Computed values

HSE06 on r2SCAN geometries gives an O atom (bonded to 1 In, 1 Ga and 1 Zn; 3.52 Å from the defect) at an O vacancy (charge +2; the missing O was bonded to 2 In, 1 Ga and 1 Zn; nearest metals Ga at 2.2 Å, In at 2.3 Å, In at 2.6 Å, Zn at 3.7 Å and Zn at 3.7 Å) in low-density non-crystalline InGaZnO4 (mass density 5.53 g/cm³) (remark: such values missed their lab check; a learned potential made the glass; includes a lasting rearrangement of the glass) a quadrupole coupling C_Q of ¹⁷O of -5.37 MHz.
ωB97M-V//ωB97X-D3(BJ) gives gaseous Ta(OMe)2 (name: dimethoxotantalum) (remark: not checked against measurements; a ground state's spin is unsure) a vertical ionization energy of 6.95 eV, an adiabatic ionization energy of 6.71 eV, a vertical electron affinity of 0.17 eV, an adiabatic electron affinity of 0.29 eV and an anion vertical detachment energy of 0.38 eV.
RPBE gives V_O defect in the interface region of a-SiO2 on a-InGaZnO4, interface model 2 (1.8 Å into the amorphous SiO2 from interface 1, total charge 0, reaction: Si-Si + HF → Si-F + H-Si) (remark: one path at one site in one model; may include a change elsewhere in the stack; not checked against measurements) a reverse barrier of 3.02 eV.
DFT-HSE06 predicts that a H-for-F substitution (HF) in fluorite calcium fluoride has a distance from the H atom to its nearest neighbour, F (charge +2) of 1.12 Å, a displacement of the H atom from the lattice site (charge +2) of 1.44 Å, a distance from the H atom to its nearest neighbour, Ca (charge -2) of 2.40 Å and a displacement of the H atom from the lattice site (charge -2) of 2.15 Å.
HSE06 on r2SCAN geometries predicts that a Zn atom (bonded to 4 O at 1.93 to 2.01 Å) in amorphous In-Ga-Zn-O (In:Ga:Zn = 1:1:2) (non-defective cell, melt-quench realization 6) (remark: such values missed their lab check; a learned potential made the glass) has a quadrupole coupling C_Q of ⁶⁷Zn of 23.4 MHz.
HSE06 (partly with r2SCAN force constants) + T-matrix and Boltzmann transport gives a Sb-for-C substitution (SbC) in 4H-silicon carbide (4H polytype, C(h) site, neutral charge state, 1 unpaired electron, defect concentration 1×10²⁰ cm⁻³) (remark: the same calculation in r2SCAN missed its lab check; leaves out scattering by the defect's spin or reorientation; from a small supercell, whose images affect the defect strongly) a mean phonon-defect scattering rate from the force-constant change alone (2 THz) of 0.11 ns⁻¹, a mean phonon-defect scattering rate from the force-constant change alone (3 THz) of 0.63 ns⁻¹, a mean phonon-defect scattering rate from the force-constant change alone (4 THz) of 2.4 ns⁻¹, a mean phonon-defect scattering rate from the force-constant change alone (6 THz) of 61 ns⁻¹, a mean phonon-defect scattering rate from the force-constant change alone (8 THz) of 140 ns⁻¹ and a mean phonon-defect scattering rate from the force-constant change alone (12 THz) of 100 ns⁻¹.
PBEsol ΔSCF on r2SCAN+rVV10 geometries gives an F atom (bonded to 3 Co of the surface; one of 2 alike) of reacted F2 (split into 2 × F (on Co)) on adsorbate-free Co (0001) facet (adsorbate coverage of 1.19 per nm²) (remark: not checked against measurements; other products may be lower) a core-level F 1s binding-energy shift (relative to F bonded to F in gaseous F2, after adding the adsorbate-free surface's work function) of -7.88 eV.
r2SCAN with semicore states gives an In atom (bonded to 5 O at 2.08 to 2.22 Å) in amorphous In-Ga-Zn-O (In:Ga:Zn = 2:1:2) (non-defective cell, melt-quench realization 1) (remark: such values missed their lab check, which had only other elements; a learned potential made the glass) a quadrupole coupling C_Q of ¹¹⁵In of 390 MHz.